First-principles data

trigonal CrNaSe2 (P-3m1, no. 164); PBEsol+DMFT; largest local d moment surviving at long times in the paramagnet 3.234 μ_B; max. instantaneous d moment 3.430 μ_B
orthorhombic InAg2Mg8 (Imm2, no. 44), (010) surface, 7.1 Å film; GGA-PBEsol; work function φ 3.65 eV
hexagonal Sn3Pt2 (P63/mmc, no. 194), Pb_{Pt}, 6.25% Pb; HSE; electronic density of states near the Fermi level (within about 0.4 eV) 0.272 states/eV per atom
tetragonal PtK3H5 (P4/mbm, no. 127), Au_{Pt}, 1 in 4; SCAN; net spin magnetization integrated over the cell 1 μ_B; largest on-site spin moment 0.080 μ_B
tetragonal CuLaBaO4 (I4mm, no. 107), Cd_{Cu}, 1 in 5; PET-OMat-S (machine-learned potential); substitution energy 0.02 eV
hexagonal InY3O (P63/mmc, no. 194); MACE-MPA-0 (machine-learned potential); elastic tensor component C44 34.53 GPa; Poisson's ratio νH in the Hill approximation 0.233
GeAl2O4 (Ama2), neutral O interstitial, 42-atom cell; GGA-PBEsol; theoretical largest energy gap near the Fermi level 3.658 eV; theoretical electronic gap between occupied and empty levels 3.658 eV
Hg3Eu, (0001)-cut slab, about 8 Å thick, with Cd for the outermost Eu; GGA-PBEsol; work function φ 4.00 eV
PdPtSb2 (P-3m1), (10-10) surface, 3.6 Å film; HSE; work function φ 5.28 eV
tetragonal Zn3Rh4Sb (I4/mmm, no. 139), neutral V_{Zn} (next to 8 Rh, 1 Sb and 5 Zn), 32-atom cell, from the pure elements; GGA-PBEsol; defect formation enthalpy ΔHf 2.18 eV
Th5Pb4 (P63/mcm), Bi substituting for Pb (8-fold site), 1 in 16; HSE; electronic density of states near the Fermi level (within about 0.4 eV) 0.573 states/eV per atom
monoclinic TiZrHf2Se8 (P2, no. 3), nanosheet, 2 layers; HSE06+D3; conduction band minimum below the vacuum level 5.11 eV
Rh2NbCa, (110)-cut slab, about 9 Å thick (on the ordered crystal's own axes), with Li for the outermost Ca; r²SCAN; electronic density of states near the Fermi level (within about 0.2 eV) 0.909 states/eV per atom
tetragonal VMg4O5 (I4/m, no. 87), (001) surface, 8.5 Å film; rMS-RPBEl (remark: not the ground state); largest on-site spin moment 2.639 μ_B
hexagonal Zn3Ta (P63/mmc, no. 194); PET-MAD-S 1.6 (machine-learned potential); elastic tensor component C44 42.43 GPa; Poisson's ratio νH in the Hill approximation 0.336; longitudinal sound velocity vl (polycrystalline) 4.325 km s⁻¹; transverse elastic wave velocity in the polycrystal 2.150 km s⁻¹; elastic Debye temperature θD 293.1 K
tetragonal Co3TaTi2 (P4/mmm, no. 123), Hf_{Ti}, 1 in 8; AM05; electronic density of states near the Fermi level (within about 0.4 eV) 1.070 states/eV per atom
beta-Lu2Si2O7, Cu_{Si}, 1 in 6; GGA-PBEsol; substitution energy 10.31 eV
monoclinic TaRhO4 (P2/c, no. 13), (001) surface, 10.2 Å film; BEEF-vdW; ionisation energy 6.05 eV
triclinic SiO2 (P1, no. 1), Nb_{Si} (site 2 of 4), 1 in 16; r²SCAN; net spin magnetization integrated over the cell 1 μ_B; largest on-site spin moment 0.706 μ_B
CoCuAl4 (P3m1), neutral Co vacancy, 24-atom cell; r²SCAN; electronic density of states near the Fermi level (within about 0.4 eV) 0.406 states/eV per atom; spin polarization near the Fermi level -2.41 %; net spin magnetization integrated over the cell 0.831 μ_B; largest on-site spin moment 0.360 μ_B
NiAs-type AlP, (11-20) surface, 10.7 Å film; r²SCAN; γ_surf 0.96 J/m2
monoclinic ScAlNa2Se4 (P2/m, no. 10); PET-OMat-S (machine-learned potential); mean atomic volume 22.6 A^3/atom
tetragonal SnSrBa2O (P4/mmm, no. 123); LDA; incompressibility 49 GPa
InGaSe3 (P21/m), sheet, 1 layer; LDA (remark: doubtful: it includes the strain energy of another functional's geometry); heat of formation -0.34 eV/atom
hexagonal AlGd3MgS7 (P63, no. 173), neutral Mg_{Gd}, 24-atom cell; HSE (remark: doubtful: the run may have ended in a false, metastable or unconverged electronic or spin state); theoretical largest energy gap near the Fermi level 2.821 eV; theoretical electronic gap between occupied and empty levels 0.000 eV; net spin magnetization integrated over the cell 34.48 μ_B; largest on-site spin moment 6.870 μ_B
cubic ZnCoY2 (Fm-3m, no. 225), neutral Zn_{Y}, 32-atom cell, from the pure elements; LDA (remark: doubtful: it includes the strain energy of another functional's geometry); defect formation enthalpy ΔHf 1.74 eV
orthorhombic Ga2NP (Pmc21, no. 26), (110) surface, 6.1 Å film; HSE; conduction band minimum below the vacuum level 3.36 eV
monoclinic NbZrSe4 (P2/m, no. 10), nanosheet, 2 layers; HSE06+D3(BJ); electronic density of states near the Fermi level (within about 0.2 eV) 0.354 states/eV per atom
C1b RhMnSb; r²SCAN; electronic density of states near the Fermi level (within about 0.2 eV) 0.585 states/eV per atom; ⟨vF⟩ 5.755 10⁵ m/s; spin polarization near the Fermi level 3.83 %; largest on-site spin moment 4.031 μ_B
triclinic SnPbSe2 (P-1, no. 2), neutral V_{Pb}, 32-atom cell, from the pure elements; LDA (remark: doubtful); defect formation enthalpy ΔHf 1.17 eV
gamma AlTi; HSE; electronic density of states near the Fermi level (within about 0.4 eV) 0.580 states/eV per atom
trigonal InZnCa (P31m, no. 157), Ga_{Zn}, 1 in 9; r²SCAN; lattice parameter a 7.417 Å; unit-cell parameter c 4.528 Å; average bond length at the dopant site (6 nearest neighbors) 2.976 Å; relative change in volume per atom 0.114 %